First-principles data

Si–N bond scission by aqueous HF/H3PO4 in the SiN_x model cluster Si(NHSiH3)2(NH2)-NH2, 3 further explicit waters, etchant at 1 mol/L, its parts already together, associative path / ωB97M-V/SMD//B3LYP-D4 (remark: this method missed its lab check; ωB97M-V's Si-N barriers are far below those from measured etch rates) / contribution of the gas-phase electronic energy to Δ‡G at T = 25 °C -17.1 kJ/mol / implicit-solvent correction to the activation free energy at 25 °C 74.9 kJ/mol / ZPE part of the Gibbs barrier (25 °C) -15.5 kJ/mol / thermal enthalpy correction to ΔG‡ (excluding ZPE) at 25 °C 4.7 kJ/mol / entropic component of the activation free energy (−TΔS, 25 °C) -9.6 kJ/mol
aqueous cleavage of the Si-H bond of Si-H on the dimer of a nine-atom cage cut from Si(100) and capped with H (a cluster model of silicon) by OH⁻ with N(CH3)4⁺, 3 further explicit waters, etchant at 1 mol/L, its parts already together, associative path / ωB97M-V/SMD//B3LYP-D4 (remark: this method missed its lab check) / contribution of the gas-phase electronic energy to Δ‡G at T = 25 °C -73.6 kJ/mol / implicit-solvent correction to the activation free energy at 25 °C 91.0 kJ/mol / ZPE part of the Gibbs barrier (25 °C) -7.8 kJ/mol / thermal enthalpy correction to ΔG‡ (excluding ZPE) at 25 °C 1.6 kJ/mol / entropic component of the activation free energy (−TΔS, 25 °C) 54.7 kJ/mol
aqueous cleavage of the Si-Si bond of SiF3-SiH2CH3 (a cluster model of carbon-doped silicon) by water, 3 further explicit waters, in pure water, associative path / ωB97M-V/SMD//B3LYP-D4 (remark: this method missed its lab check; a lower path may exist) / contribution of the gas-phase electronic energy to Δ‡G at T = 25 °C 133.6 kJ/mol / implicit-solvent correction to the activation free energy at 25 °C -45.1 kJ/mol / ZPE part of the Gibbs barrier (25 °C) -6.8 kJ/mol / thermal enthalpy correction to ΔG‡ (excluding ZPE) at 25 °C -1.6 kJ/mol / entropic component of the activation free energy (−TΔS, 25 °C) 48.1 kJ/mol
acid hydrolysis of the Cd–Te bond in the CdTe cluster model Cd(OH)(H2O)2-TeH by aqueous H3O⁺, 3 further explicit waters, etchant at 1 mol/L, hydrolysis / ωB97M-V/SMD//B3LYP-D4 (remark: this method missed its lab check; the metal has fewer neighbors than in many solids, so may react far more easily than its film; the metal may hold too few waters; ωB97M-V's barriers on metals are below measured ones) / contribution of the gas-phase electronic energy to Δ‡G at T = 25 °C 131.2 kJ/mol / implicit-solvent correction to the activation free energy at 25 °C -66.7 kJ/mol / ZPE part of the Gibbs barrier (25 °C) -11.3 kJ/mol / thermal enthalpy correction to ΔG‡ (excluding ZPE) at 25 °C 5.3 kJ/mol / entropic component of the activation free energy (−TΔS, 25 °C) -12.0 kJ/mol
Sc-N bond breaking by HF2⁻(aq) in ScN modeled as a Sc(OH)2(H2O)-NHSc(OH)2(H2O) cluster, 3 further explicit waters, etchant at 1 mol/L, a path on which the metal first binds the new group / ωB97M-V/SMD//B3LYP-D4 (remark: this method missed its lab check; the metal has fewer neighbors than in many solids, so may react far more easily than its film; the metal may hold too few waters; ωB97M-V's barriers on metals are below measured ones; forms with a further bridge, which can be much lower, were left out) / contribution of the gas-phase electronic energy to Δ‡G at T = 25 °C 22.0 kJ/mol / implicit-solvent correction to the activation free energy at 25 °C 25.7 kJ/mol / ZPE part of the Gibbs barrier (25 °C) -2.8 kJ/mol / thermal enthalpy correction to ΔG‡ (excluding ZPE) at 25 °C -3.0 kJ/mol / entropic component of the activation free energy (−TΔS, 25 °C) 5.1 kJ/mol
the aqueous cleavage of the Si-Ge bond of SiF3-Ge(SiH3)3 (a cluster model of SiGe) by HF2⁻, 3 further explicit waters, etchant at 1 mol/L, associative path / ωB97M-V/SMD//B3LYP-D4 (remark: this method missed its lab check; the vibrations don't confirm a saddle; ωB97M-V's barriers for Ge and SiGe are far above those from measured etch rates) / contribution of the gas-phase electronic energy to Δ‡G at T = 25 °C -92.3 kJ/mol / implicit-solvent correction to the activation free energy at 25 °C 50.6 kJ/mol / ZPE part of the Gibbs barrier (25 °C) 7.0 kJ/mol / thermal enthalpy correction to ΔG‡ (excluding ZPE) at 25 °C 1.7 kJ/mol / entropic component of the activation free energy (−TΔS, 25 °C) 52.7 kJ/mol
Ti-O bond breaking by OH⁻(aq) in TiO2 modeled as a Ti(OH)F2-OTi(OH)3 cluster, 3 further explicit waters, etchant at 1 mol/L, hydrolysis / ωB97M-V/SMD//B3LYP-D4 (remark: this method missed its lab check; the metal has fewer neighbors than in many solids, so may react far more easily than its film; the metal may hold too few waters; ωB97M-V's barriers on metals are below measured ones; forms with a further bridge, which can be much lower, were left out) / contribution of the gas-phase electronic energy to Δ‡G at T = 25 °C 87.9 kJ/mol / implicit-solvent correction to the activation free energy at 25 °C -54.4 kJ/mol / ZPE part of the Gibbs barrier (25 °C) 0.1 kJ/mol / thermal enthalpy correction to ΔG‡ (excluding ZPE) at 25 °C -2.6 kJ/mol / entropic component of the activation free energy (−TΔS, 25 °C) 6.3 kJ/mol
reaction of F⁻ with the Si(SiH3)3–Br cluster model of halogen-etched Si that breaks the Si–Br bond in water, 6 further explicit waters, etchant at 1 mol/L, associative path / ωB97M-V/SMD//B3LYP-D4 (remark: this method missed its lab check; rough, as its top isn't a saddle) / contribution of the gas-phase electronic energy to Δ‡G at T = 25 °C -45.6 kJ/mol / implicit-solvent correction to the activation free energy at 25 °C 12.4 kJ/mol / ZPE part of the Gibbs barrier (25 °C) 3.5 kJ/mol / thermal enthalpy correction to ΔG‡ (excluding ZPE) at 25 °C 4.3 kJ/mol / entropic component of the activation free energy (−TΔS, 25 °C) 46.4 kJ/mol
cleavage of the Si–Si bond in the Si cluster model SiH(SiH3)2-SiH3 by aqueous F⁻, 4 further explicit waters, etchant at 1 mol/L, associative path / ωB97M-V/SMD//B3LYP-D4 (remark: this method missed its lab check) / contribution of the gas-phase electronic energy to Δ‡G at T = 25 °C 5.6 kJ/mol / implicit-solvent correction to the activation free energy at 25 °C 54.8 kJ/mol / ZPE part of the Gibbs barrier (25 °C) -7.6 kJ/mol / thermal enthalpy correction to ΔG‡ (excluding ZPE) at 25 °C 0.8 kJ/mol / entropic component of the activation free energy (−TΔS, 25 °C) 52.0 kJ/mol
the aqueous cleavage of the In-O bond of In(OH)2(H2O)-OIn(OH)2(H2O) (a cluster model of In2O3) by H2SO4, 3 further explicit waters, etchant at 1 mol/L, its parts already together, a path on which the metal first binds the new group / ωB97M-V/SMD//B3LYP-D4 (remark: this method missed its lab check; the metal has fewer neighbors than in many solids, so may react far more easily than its film; the metal may hold too few waters; ωB97M-V's barriers on metals are below measured ones; forms with a further bridge, which can be much lower, were left out) / contribution of the gas-phase electronic energy to Δ‡G at T = 25 °C 74.6 kJ/mol / implicit-solvent correction to the activation free energy at 25 °C -23.3 kJ/mol / ZPE part of the Gibbs barrier (25 °C) 1.2 kJ/mol / thermal enthalpy correction to ΔG‡ (excluding ZPE) at 25 °C -0.9 kJ/mol / entropic component of the activation free energy (−TΔS, 25 °C) 1.5 kJ/mol
aqueous cleavage of the Si-N bond of SiCl(OH)2-NHSiH3 (a cluster model of nitride with leftover Cl) by OH⁻ with N(CH3)4⁺, 3 further explicit waters, etchant at 1 mol/L, its parts already together, associative path / ωB97M-V/SMD//B3LYP-D4 (remark: this method missed its lab check; ωB97M-V's Si-N barriers are far below those from measured etch rates) / contribution of the gas-phase electronic energy to Δ‡G at T = 25 °C 17.7 kJ/mol / implicit-solvent correction to the activation free energy at 25 °C 58.6 kJ/mol / ZPE part of the Gibbs barrier (25 °C) -8.6 kJ/mol / thermal enthalpy correction to ΔG‡ (excluding ZPE) at 25 °C -4.5 kJ/mol / entropic component of the activation free energy (−TΔS, 25 °C) 8.8 kJ/mol
aqueous oxidation of the Si-Si bond of Si(SiH3)3-SiH3 (a silicon cluster model) by peracetic acid with HF, 3 further explicit waters, etchant at 1 mol/L, its parts already together, multistep oxidation / ωB97M-V/SMD//B3LYP-D4 (remark: this method missed its lab check) / contribution of the gas-phase electronic energy to Δ‡G at T = 25 °C 61.9 kJ/mol / implicit-solvent correction to the activation free energy at 25 °C -8.3 kJ/mol / ZPE part of the Gibbs barrier (25 °C) 1.4 kJ/mol / thermal enthalpy correction to ΔG‡ (excluding ZPE) at 25 °C -0.7 kJ/mol / entropic component of the activation free energy (−TΔS, 25 °C) 57.1 kJ/mol
hydrolysis of the Si–O bond in the SiO2 cluster model SiF3-OSiH3 by H2O in aqueous solution, 1 further explicit water, in pure water, associative path / ωB97M-V/SMD//B3LYP-D4 (remark: this method missed its lab check) / contribution of the gas-phase electronic energy to Δ‡G at T = 25 °C 59.6 kJ/mol / implicit-solvent correction to the activation free energy at 25 °C -59.6 kJ/mol / ZPE part of the Gibbs barrier (25 °C) 9.7 kJ/mol / thermal enthalpy correction to ΔG‡ (excluding ZPE) at 25 °C -6.8 kJ/mol / entropic component of the activation free energy (−TΔS, 25 °C) 50.3 kJ/mol
aqueous oxidation of the Ge-H bond of GeH(SiH3)2-H (a SiGe cluster model) by H2O2 with HCl, 3 further explicit waters, etchant at 1 mol/L, its parts already together, one-step oxidation / ωB97M-V/SMD//B3LYP-D4 (remark: this method missed its lab check; B3LYP-D4 and ωB97M-V disagree, so the saddle may be misplaced; ωB97M-V's barriers for Ge and SiGe are far above those from measured etch rates) / contribution of the gas-phase electronic energy to Δ‡G at T = 25 °C 73.0 kJ/mol / implicit-solvent correction to the activation free energy at 25 °C 16.0 kJ/mol / ZPE part of the Gibbs barrier (25 °C) -6.4 kJ/mol / thermal enthalpy correction to ΔG‡ (excluding ZPE) at 25 °C 3.3 kJ/mol / entropic component of the activation free energy (−TΔS, 25 °C) 43.8 kJ/mol
aqueous Si-N bond scission in Si(NH2)(OH)2-N(SiH3)2 (a cluster representing silicon nitride) by H3PO4 in the presence of H3O⁺, 3 further explicit waters, etchant at 1 mol/L, its parts already together, associative path / ωB97M-V/SMD//B3LYP-D4 (remark: this method missed its lab check; probably overstates the barrier, as another protonated group would leave first; ωB97M-V's Si-N barriers are far below those from measured etch rates) / contribution of the gas-phase electronic energy to Δ‡G at T = 25 °C 120.9 kJ/mol / implicit-solvent correction to the activation free energy at 25 °C -79.2 kJ/mol / ZPE part of the Gibbs barrier (25 °C) -2.8 kJ/mol / thermal enthalpy correction to ΔG‡ (excluding ZPE) at 25 °C -6.9 kJ/mol / entropic component of the activation free energy (−TΔS, 25 °C) 15.8 kJ/mol
acid hydrolysis of the Ti–O bond in the TiO2 cluster model Ti(OH)F2-OTi(OH)3 by aqueous H3O⁺, 3 further explicit waters, etchant at 1 mol/L, hydrolysis / ωB97M-V/SMD//B3LYP-D4 (remark: this method missed its lab check; the metal has fewer neighbors than in many solids, so may react far more easily than its film; the metal may hold too few waters; ωB97M-V's barriers on metals are below measured ones; forms with a further bridge, which can be much lower, were left out) / contribution of the gas-phase electronic energy to Δ‡G at T = 25 °C 93.0 kJ/mol / implicit-solvent correction to the activation free energy at 25 °C -31.7 kJ/mol / ZPE part of the Gibbs barrier (25 °C) -11.6 kJ/mol / thermal enthalpy correction to ΔG‡ (excluding ZPE) at 25 °C 0.8 kJ/mol / entropic component of the activation free energy (−TΔS, 25 °C) -3.6 kJ/mol
H3PO4-induced splitting of Cd(OH)(H2O)2-TeH (CdTe model cluster) at its Cd–Te bond under aqueous conditions, 3 further explicit waters, etchant at 1 mol/L, a path on which the metal first binds the new group / ωB97M-V/SMD//B3LYP-D4 (remark: this method missed its lab check; the metal has fewer neighbors than in many solids, so may react far more easily than its film; the metal may hold too few waters; ωB97M-V's barriers on metals are below measured ones) / contribution of the gas-phase electronic energy to Δ‡G at T = 25 °C 100.5 kJ/mol / implicit-solvent correction to the activation free energy at 25 °C -32.0 kJ/mol / ZPE part of the Gibbs barrier (25 °C) -12.0 kJ/mol / thermal enthalpy correction to ΔG‡ (excluding ZPE) at 25 °C 5.3 kJ/mol / entropic component of the activation free energy (−TΔS, 25 °C) -9.9 kJ/mol
wet-etch step in which HF and H3O⁺ in water jointly break the Si-N bond of the SiCN cluster model SiF3-NHCH3, 3 further explicit waters, etchant at 1 mol/L, its parts already together, associative path / ωB97M-V/SMD//B3LYP-D4 (remark: this method missed its lab check; ωB97M-V's Si-N barriers are far below those from measured etch rates) / contribution of the gas-phase electronic energy to Δ‡G at T = 25 °C 112.4 kJ/mol / implicit-solvent correction to the activation free energy at 25 °C -33.3 kJ/mol / ZPE part of the Gibbs barrier (25 °C) -3.5 kJ/mol / thermal enthalpy correction to ΔG‡ (excluding ZPE) at 25 °C 1.3 kJ/mol / entropic component of the activation free energy (−TΔS, 25 °C) -4.2 kJ/mol
the aqueous cleavage of the Si-O bond of SiF3-OSiH3 (a cluster model of SiO2) by F⁻, 1 further explicit water, etchant at 1 mol/L, associative path / ωB97M-V/SMD//B3LYP-D4 (remark: this method missed its lab check; with so few waters the barrier may be far off) / contribution of the gas-phase electronic energy to Δ‡G at T = 25 °C 103.8 kJ/mol / implicit-solvent correction to the activation free energy at 25 °C -31.3 kJ/mol / ZPE part of the Gibbs barrier (25 °C) -6.2 kJ/mol / thermal enthalpy correction to ΔG‡ (excluding ZPE) at 25 °C -5.7 kJ/mol / entropic component of the activation free energy (−TΔS, 25 °C) 14.2 kJ/mol
aqueous cleavage of the Si-N bond of Si(SiH3)3-NHSiH3 (a cluster model of silicon-rich nitride) by water, 3 further explicit waters, in pure water, associative path / ωB97M-V/SMD//B3LYP-D4 (remark: this method missed its lab check; ωB97M-V's Si-N barriers are far below those from measured etch rates) / contribution of the gas-phase electronic energy to Δ‡G at T = 25 °C 70.7 kJ/mol / implicit-solvent correction to the activation free energy at 25 °C -24.3 kJ/mol / ZPE part of the Gibbs barrier (25 °C) 6.2 kJ/mol / thermal enthalpy correction to ΔG‡ (excluding ZPE) at 25 °C -2.7 kJ/mol / entropic component of the activation free energy (−TΔS, 25 °C) 52.3 kJ/mol
P-O bond-breaking step in PSG wet etching by aqueous HF (cluster model PO(OH)2-OSi(OH)3), 3 further explicit waters, etchant at 1 mol/L, associative path / ωB97M-V/SMD//B3LYP-D4 (remark: this method missed its lab check) / contribution of the gas-phase electronic energy to Δ‡G at T = 25 °C 87.6 kJ/mol / implicit-solvent correction to the activation free energy at 25 °C 19.6 kJ/mol / ZPE part of the Gibbs barrier (25 °C) 6.3 kJ/mol / thermal enthalpy correction to ΔG‡ (excluding ZPE) at 25 °C -4.4 kJ/mol / entropic component of the activation free energy (−TΔS, 25 °C) 10.3 kJ/mol
the aqueous cleavage of the Ge-N bond of GeF3-NHGe(OH)3 (a cluster model of the oxidised surface of a nitride of Ge) by acid hydrolysis with H3O⁺, 3 further explicit waters, etchant at 1 mol/L, associative path / ωB97M-V/SMD//B3LYP-D4 (remark: this method missed its lab check; probably too high, as the hydronium must stay beside the bond) / contribution of the gas-phase electronic energy to Δ‡G at T = 25 °C 77.8 kJ/mol / implicit-solvent correction to the activation free energy at 25 °C -19.8 kJ/mol / ZPE part of the Gibbs barrier (25 °C) -3.6 kJ/mol / thermal enthalpy correction to ΔG‡ (excluding ZPE) at 25 °C -1.2 kJ/mol / entropic component of the activation free energy (−TΔS, 25 °C) 1.7 kJ/mol
aqueous cleavage of the Si-O bond of SiF-O at a corner of the cube Si8O12, whose other corners bear H (a cluster model of SiO2) by acid hydrolysis with H3O⁺, 3 further explicit waters, etchant at 1 mol/L, associative path / ωB97M-V/SMD//B3LYP-D4 (remark: this method missed its lab check; probably too high, as the hydronium must stay beside the bond) / contribution of the gas-phase electronic energy to Δ‡G at T = 25 °C 24.1 kJ/mol / implicit-solvent correction to the activation free energy at 25 °C 17.5 kJ/mol / ZPE part of the Gibbs barrier (25 °C) 3.3 kJ/mol / thermal enthalpy correction to ΔG‡ (excluding ZPE) at 25 °C -4.8 kJ/mol / entropic component of the activation free energy (−TΔS, 25 °C) 66.9 kJ/mol
wet-etch step in which H3PO4 and H3O⁺ in water jointly break the Si-O bond of the SiO2 cluster model Si(OSiH3)(OH)2-OSiH3, 3 further explicit waters, etchant at 1 mol/L, its parts already together, associative path / ωB97M-V/SMD//B3LYP-D4 (remark: this method missed its lab check) / contribution of the gas-phase electronic energy to Δ‡G at T = 25 °C -0.8 kJ/mol / implicit-solvent correction to the activation free energy at 25 °C -14.4 kJ/mol / ZPE part of the Gibbs barrier (25 °C) 18.3 kJ/mol / thermal enthalpy correction to ΔG‡ (excluding ZPE) at 25 °C -8.1 kJ/mol